[HSE06] LaLuAu2O4 in C2/m: formation energy = -2.25 eV per atom
[r²SCAN+rVV10] potassium tribromide in Pnma: formation energy = -1.04 eV per atom
[r²SCAN+rVV10] RuBi2 in Pnnm: formation energy = 0.06 eV per atom
[r²SCAN+rVV10] ReS2Br8 in C2/m: formation energy = -0.13 eV per atom
[r2SCAN] CoSiSb in Pmn21: formation energy = 0.04 eV per atom
[r²SCAN+rVV10] vanadium triiodide in P63/mcm: formation energy = -0.69 eV per atom; vs observed: VI3 (phase not stated): formation enthalpy -270.7 kJ/mol, or -0.7014 eV/atom (298 K)
[r²SCAN+rVV10] cubic spinel MgV2O4: formation energy = -2.80 eV per atom
[r2SCAN] Ruddlesden–Popper NaSmTiO4 in P4/nmm: formation energy = -3.25 eV per atom
[PBE] trigonal cesium nonachlorodibismuthate: formation energy = -1.54 eV per atom
[r2SCAN] CsCd4As3 in P4/mmm: formation energy = -0.37 eV per atom
[r2SCAN] Li2PdGa in F-43m: formation energy = -0.54 eV per atom
[r²SCAN+U] Mn2VO6 in P21: formation energy = -2.06 eV per atom
[r²SCANh] LuHfTaO6 in Cm: formation energy = -3.55 eV per atom
[HSEsol] BaHfTe3 in P63/mmc: formation energy = -1.33 eV per atom
[r2SCAN] boron oxide in P32: formation energy = -2.51 eV per atom; vs observed: B2O3 (phase not stated): formation enthalpy -1273 kJ/mol (298 K)
[r2SCAN] NdMg5PdPt2 in Amm2: formation energy = -0.70 eV per atom
[PBE] Hf2GeO6 in C2/c: formation energy = -2.79 eV per atom
[HSEsol] CaCdS2 in P3m1: formation energy = -1.45 eV per atom
[r2SCAN] Na2BeSiO4 in I-4: formation energy = -2.67 eV per atom
[r²SCAN+U] SrFeSiO4 in Cc: formation energy = -2.77 eV per atom
[r2SCAN] Mg3(BO3)F3 in P63/m: formation energy = -3.34 eV per atom
[r2SCAN] CeNi3Cu2 in P6/mmm: formation energy = -0.21 eV per atom
[r²SCAN+rVV10] MgFeO2(OH)2 in P1: formation energy = -1.72 eV per atom
[r2SCAN] Ba7Cu3H17 in P63mc: formation energy = -0.52 eV per atom